DFT results

Task: estimate the r²SCAN result for Mg3Ga (Pm-3m).
Answer: density of states within about 0.2 eV of the Fermi level 0.349 states/eV per atom and mean Fermi velocity 10.50 10⁵ m/s

Q: What does optB86b-vdW give for TiNbGaAl (Pmmm) (-1% equibiaxial strain in (100))?
A: The density of states within about 0.2 eV of the Fermi level is 0.575 states/eV per atom, the mean Fermi velocity is 4.674 10⁵ m/s, the energy relative to the unstrained cell is 1.052 meV/atom and the mean in-plane stress, positive in tension is -1.068 GPa.

Q: What does LDA give for ordered Sn0.4Si0.6 (R-3m)?
A: The density of states within about 0.2 eV of the Fermi level is 0.031 states/eV per atom.

Task: estimate the vdW-DF-cx result for Rh3In (I4/mmm) (with the lattice vectors of Pd3In).
Answer: density of states within about 0.2 eV of the Fermi level 1.154 states/eV per atom and mean Fermi velocity 1.714 10⁵ m/s

Q: What does r²SCAN give for Ga2BiSbSe4Te2 (Cm)?
A: The density of states within about 0.2 eV of the Fermi level is 0.032 states/eV per atom.

Q: What does PBEsol give for LiZrSe2 (P-3m1) (-0.75% axial strain in the [0001] direction)?
A: The density of states within about 0.2 eV of the Fermi level is 0.391 states/eV per atom, the mean Fermi velocity is 5.363 10⁵ m/s, the energy relative to the unstrained cell is 0.297 meV/atom and the uniaxial stress, positive in tension is -0.621 GPa.

Q: What does LDA give for La2PSb (P4/mmm)?
A: The density of states within about 0.2 eV of the Fermi level is 0.124 states/eV per atom.

Q: What does v2-sregTM give for In4GaPSb4 (R3m)?
A: The density of states within about 0.2 eV of the Fermi level is 0.034 states/eV per atom.

Task: estimate the MS0 result for CoCuAl4 (R-3m) (on the lattice of PtCuAl4).
Answer: density of states within about 0.2 eV of the Fermi level 0.494 states/eV per atom

Q: What does r²SCAN give for LaMoN2 (P4/mmm)?
A: The density of states within about 0.2 eV of the Fermi level is 0.317 states/eV per atom, the mean Fermi velocity is 6.938 10⁵ m/s, the Drude plasma energy (mean over directions) is 5.379 eV, the Drude plasma energy (in the basal plane) is 6.044 eV, the Drude plasma energy (along c) is 3.708 eV and the resistivity times mean free path, ρλ (mean over directions) is 12.09 10⁻¹⁶ Ω m².

Q: What does HSE06 give for CaTiSb2 (R3m)?
A: The density of states within about 0.2 eV of the Fermi level is 0.284 states/eV per atom and the mean Fermi velocity is 4.671 10⁵ m/s.

Q: What does rev-vdW-DF2 give for Hf3TaN4 (P4/mmm)?
A: The density of states within about 0.2 eV of the Fermi level is 0.304 states/eV per atom.

Q: What does LDA give for Ti2S (P63/mmc) (on the lattice of Hf2S)?
A: The density of states within about 0.2 eV of the Fermi level is 0.948 states/eV per atom.

Q: What does rVV10 give for rock-salt HgS (Fm-3m)?
A: The density of states within about 0.2 eV of the Fermi level is 0.514 states/eV per atom and the mean Fermi velocity is 5.195 10⁵ m/s.

Q: What does PBEsol give for LuO3 (Cmcm) (+2% equibiaxial strain in (001))?
A: The density of states within about 0.2 eV of the Fermi level is 1.142 states/eV per atom, the energy relative to the unstrained cell is 3.820 meV/atom and the mean in-plane stress, positive in tension is 2.719 GPa.

Q: What does r²SCAN give for PbZnSnTe3 (Imm2) (with the lattice vectors of PbCdSnTe3)?
A: The density of states within about 0.2 eV of the Fermi level is 0.096 states/eV per atom.